Calculated properties

RhSi4P4 [P1] was studied in r²SCAN, where its reflectance dip wavelength equals 700 nm and its reflectivity at the dip equals 24 %.

Within r²SCAN, PtYAsO [P4/nmm] is found to have a reflectance dip wavelength of 620 nm and a reflectivity at the dip of 15 %.

Pd5Mg2Y [I4/mmm] was studied in r²SCAN, where its reflectance dip wavelength equals 580 nm and its reflectivity at the dip equals 48 %.

AlRu4Zr5 [P4/mmm] was studied in r²SCAN, where its reflectance dip wavelength equals 460 nm and its reflectivity at the dip equals 50 %.

Ga2CuSc2 [P4/mbm] was studied in r²SCAN, where its reflectance dip wavelength equals 570 nm and its reflectivity at the dip equals 48 %.

InPdNiHf [F-43m] was studied in r²SCAN, where its reflectance dip wavelength equals 480 nm and its reflectivity at the dip equals 37 %.

Within r²SCAN, Sr2Mg2Al15 [R-3m] is found to have a reflectance dip wavelength of 700 nm and a reflectivity at the dip of 77 %.

Within r²SCAN, Zn2Ru2P [P4/mbm] is found to have a reflectance dip wavelength of 520 nm and a reflectivity at the dip of 44 %.

Cu2MgY2 [P4/mbm] was studied in r²SCAN, where its reflectance dip wavelength equals 500 nm and its reflectivity at the dip equals 49 %.

Within r²SCAN, PbZnCa [P6_3/mmc] is found to have a reflectance dip wavelength of 440 nm and a reflectivity at the dip of 46 %.

In2YGeTe4 [P2/m] was studied in r²SCAN+rVV10, where its reflectance dip wavelength equals 530 nm and its reflectivity at the dip equals 47 %.

Sr2Pd6ZnB [R-3m] was studied in r²SCAN, where its reflectance dip wavelength equals 460 nm and its reflectivity at the dip equals 50 %.

Within r²SCAN, SnCrRu2 [Fm-3m] is found to have a reflectance dip wavelength of 400 nm and a reflectivity at the dip of 54 %.

NiCaSr2Ba [P4/mmm] was studied in r²SCAN, where its reflectance dip wavelength equals 600 nm and its reflectivity at the dip equals 48 %.

Mn (manganese) [I4/mmm] was studied in r²SCAN, where its reflectance dip wavelength equals 400 nm and its reflectivity at the dip equals 29 %.

U2N3 [Ia-3] was studied in r²SCAN, where its reflectance dip wavelength equals 700 nm and its reflectivity at the dip equals 22 %.

Au4NbTa [Cmmm] was studied in r²SCAN, where its reflectance dip wavelength equals 520 nm and its reflectivity at the dip equals 45 %.

IrRhMg6 [Pmm2] was studied in r²SCAN, where its reflectance dip wavelength equals 410 nm and its reflectivity at the dip equals 50 %.

Within r²SCAN, Zn4RhMg [Pmma] is found to have a reflectance dip wavelength of 420 nm and a reflectivity at the dip of 56 %.

Within r²SCAN, LaRhPtGa2 [P4/nmm] is found to have a reflectance dip wavelength of 620 nm and a reflectivity at the dip of 47 %.

Within r²SCAN, IrNiBaGe2 [I-4m2] is found to have a reflectance dip wavelength of 460 nm and a reflectivity at the dip of 37 %.

YLa2SrSe4 [P2/m] was studied in r²SCAN+rVV10, where its reflectance dip wavelength equals 450 nm and its reflectivity at the dip equals 6 %.

Cr3IrN [Pm-3m] was studied in r²SCAN, where its reflectance dip wavelength equals 630 nm and its reflectivity at the dip equals 53 %.

Within r²SCAN, ZnSc3N [Cmmm] is found to have a reflectance dip wavelength of 700 nm and a reflectivity at the dip of 43 %.